Simulation summary

optB86b-vdW run on TiMo4Cr3N8 (space group P3m1, trigonal), at 4 GPa finished: density of states within about 0.4 eV of the Fermi energy = 0.560 states/eV per atom
PBE run on ordered SnS0.5Se0.5 (space group P4/mmm, tetragonal) finished: ρ_calc = 5.476 g/cm^3, average nearest-neighbour interatomic distance = 2.978 Å
PET-OMat-S (machine-learned potential) run on ordered W0.25Mo0.75N (space group P-6m2, hexagonal) finished: bulk elastic modulus = 361 GPa
PBE run on Mg2ZnO3 (space group C2/m) finished: hole conductivity effective mass (directional harmonic mean) = 1.944 m₀
PBE+D3(BJ) run on TiReS2Se2 (space group P3m1, trigonal) finished: heat of formation = -0.70 eV/atom
PBE+D3(BJ) run on WNbSSe3 (space group P3m1) finished: ρ_calc = 7.612 g/cm^3, average nearest-neighbour interatomic distance = 2.521 Å, lattice constant a = 3.320 Å, c lattice constant = 12.47 Å, mean Nb-site bond distance (CN = 6) = 2.521 Å
r2SCAN run on WTi3Si4 (space group Pmm2), -0.5% uniaxial strain along [001] finished: volume per atom = 14.7 Å^3/atom
PBE run on ordered NaMnP0.5As0.5 (space group P4mm, tetragonal) finished: magnetization M = 0.00 μB per atom